r2SCAN meta-GGA run on monoclinic Ni4AgCuIn2 in No. 6 (remark: doubtful: it includes the strain energy of another functional's geometry) finished: E_form = 0.0 eV/atom